Relaxed structures from a DFT study of Cl on O's site next to Si on Al's site in Al2O3 (R-3c)

They can include metastable forms, forms that only their symmetry keeps from distorting, and reference structures, such as a clean host or a free molecule. Many lattices were held, and may come from another functional. Learned potentials proposed many of the starting structures, and made any amorphous part.

A supercell with the defect (75 Al, 1 Cl, 113 O and 1 Si atoms, charge +1, net moment 1 μB), relaxed in HSE06:
190
Lattice="4.7596 10.9917 -4.3321 7.1393 -9.6178 -4.3321 -11.8989 -1.374 -4.3321" pbc="T T T"
Al -0.047 -0.039 -11.019
Al -0.004 -2.762 -10.583
Al 2.386 1.367 -10.569
Al -2.404 1.369 -10.474
O 1.644 -2.859 -9.751
O 4.016 -1.257 -9.761
O 6.197 -0.003 -9.752
O 4.028 1.264 -9.751
O -3.1 -5.4 -9.736
O -0.924 -4.127 -9.741
O -3.115 -2.87 -9.745
O -0.742 -1.273 -9.74
O -3.322 -0.01 -9.715
O 1.442 -0.004 -9.745
O -0.743 1.256 -9.706
O -3.121 2.873 -9.707
O 1.657 2.855 -9.725
O -0.922 4.138 -9.716
O -3.118 5.395 -9.736
Al -4.781 -5.491 -8.969
Al 0.01 -5.495 -8.902
Al -2.389 -1.395 -8.889
Al 2.373 -1.378 -8.909
Al 7.126 -1.366 -8.911
Al -4.775 2.749 -8.882
Al 4.756 2.738 -8.892
Al 0.003 2.755 -8.864
Al -2.387 6.879 -8.893
Al -2.382 -4.139 -8.421
Al 2.386 -4.128 -8.423
Al -4.76 -0.003 -8.401
Al -0.001 -0.002 -8.396
Al 4.752 -0.003 -8.429
Al 9.505 -0.036 -8.418
Al -2.385 4.127 -8.386
Al 2.381 4.125 -8.398
Al -4.774 8.255 -8.427
Si -4.774 -8.192 -8.019
O -1.674 -8.353 -7.593
O 0.733 -6.764 -7.569
O -6.203 -5.519 -7.587
O -1.454 -5.506 -7.574
O 3.306 -5.508 -7.569
O -4.035 -4.266 -7.582
O 0.731 -4.242 -7.584
O 5.468 -4.205 -7.638
O -6.404 -2.646 -7.584
O -1.656 -2.649 -7.584
O 3.105 -2.636 -7.591
O 7.866 -2.627 -7.583
O -3.837 -1.385 -7.577
O 0.92 -1.381 -7.588
O 5.677 -1.369 -7.59
O 10.439 -1.377 -7.576
O -6.4 -0.12 -7.576
O -1.655 -0.119 -7.574
O 3.105 -0.115 -7.594
O 7.856 -0.105 -7.572
O -4.03 1.486 -7.571
O 0.728 1.487 -7.573
O 5.478 1.485 -7.579
O 3.301 2.746 -7.577
O -6.208 2.755 -7.575
O -1.457 2.752 -7.569
O -4.034 4.017 -7.566
O 0.729 4.014 -7.575
O 5.465 4.016 -7.572
O -6.409 5.616 -7.58
O -1.657 5.619 -7.576
O 3.109 5.61 -7.579
O -3.847 6.883 -7.584
O 0.92 6.876 -7.59
O -1.662 8.141 -7.588
O -6.434 8.152 -7.588
O -4.072 9.757 -7.595
O -3.905 -9.569 -7.48
O -4.024 -6.788 -7.466
O 10.173 1.486 -7.536
O 7.982 2.79 -7.5
O -6.392 -8.336 -7.437
Al 0.001 -2.754 -6.756
Al 4.757 -2.747 -6.757
Al -2.32 -6.869 -6.685
Al 2.382 -6.88 -6.731
Al -7.169 -6.818 -6.678
Al -4.755 -2.756 -6.744
Al 9.514 -2.749 -6.734
Al -7.121 1.372 -6.749
Al -2.382 1.373 -6.732
Al 2.384 1.367 -6.742
Al 7.097 1.356 -6.7
Al -4.76 5.504 -6.734
Al 0.001 5.508 -6.745
Al 4.75 5.501 -6.729
Al -2.401 9.617 -6.749
Al 2.344 -9.633 -6.273
Al 0.012 -5.492 -6.259
Al 4.761 -5.489 -6.279
Al -7.115 -1.37 -6.262
Al -2.38 -1.381 -6.254
Al 2.386 -1.385 -6.269
Al 7.137 -1.372 -6.265
Al -9.456 2.766 -6.281
Al -2.386 6.875 -6.255
Al 2.382 6.87 -6.262
Al 7.122 6.867 -6.253
Al -4.76 -5.469 -6.223
Al -4.752 2.754 -6.243
Al 0.006 2.758 -6.247
Al 4.75 2.75 -6.246
O 6.415 -5.487 -5.573
O -10.334 1.357 -5.571
O 3.967 -9.771 -5.39
Cl 6.34 -8.242 -5.419
O 1.651 -8.134 -5.401
O -0.91 -6.872 -5.407
O 3.82 -6.868 -5.364
O -3.099 -5.608 -5.401
O 1.649 -5.602 -5.405
O -5.496 -4.003 -5.411
O -0.728 -4.019 -5.42
O 4.034 -4.009 -5.425
O -3.302 -2.755 -5.421
O 1.464 -2.767 -5.437
O -8.05 -2.744 -5.42
O 6.211 -2.728 -5.423
O -10.237 -1.5 -5.437
O -5.478 -1.486 -5.416
O -0.715 -1.5 -5.438
O 4.029 -1.49 -5.421
O -7.84 0.112 -5.423
O -3.103 0.109 -5.414
O 1.662 0.104 -5.443
O 6.406 0.107 -5.412
O -5.667 1.375 -5.409
O -0.923 1.376 -5.431
O 3.84 1.365 -5.422
O -7.836 2.639 -5.416
O -3.104 2.635 -5.41
O 1.658 2.637 -5.423
O 6.394 2.632 -5.394
O -5.484 4.236 -5.407
O -0.724 4.245 -5.427
O 4.034 4.244 -5.421
O -3.309 5.498 -5.421
O 1.462 5.511 -5.435
O 6.215 5.497 -5.407
O -0.728 6.773 -5.429
O 4.033 6.755 -5.415
O 1.645 8.35 -5.416
O 6.413 8.36 -5.419
O 3.838 9.565 -5.445
Al -9.503 0.037 -4.651
Al -2.381 -4.122 -4.571
Al 2.396 -4.11 -4.58
Al -4.75 0.001 -4.579
Al 0.011 0.007 -4.65
Al 4.758 -0.008 -4.578
Al -2.371 4.126 -4.583
Al 2.39 4.135 -4.598
Al 4.761 8.225 -4.566
Al 4.451 -8.317 -4.443
Al 2.314 -6.812 -4.074
Al 0.005 -2.785 -4.127
Al 4.776 -2.755 -4.108
Al -4.766 -2.745 -4.096
Al -7.134 1.378 -4.096
Al -2.36 1.367 -4.091
Al 2.395 1.38 -4.099
Al -0.005 5.526 -4.117
Al 4.766 5.498 -4.087
O 0.928 -4.131 -3.251
O -1.645 -2.871 -3.262
O 3.136 -2.879 -3.253
O -4.039 -1.266 -3.251
O 0.811 -1.336 -3.314
O -1.437 -0.076 -3.306
O 3.319 -0.001 -3.256
O 0.735 1.233 -3.294
O -1.624 2.864 -3.272
O 3.156 2.875 -3.298
O 0.973 4.179 -3.318
O 3.108 -5.38 -3.231
O -6.224 0.001 -3.249
O -4.013 1.253 -3.231
O 3.129 5.401 -3.245
Al 0.102 2.88 -2.469
Al -2.396 -1.399 -2.423
Al 2.465 -1.403 -2.418
Al 0.108 -0.251 -2.094
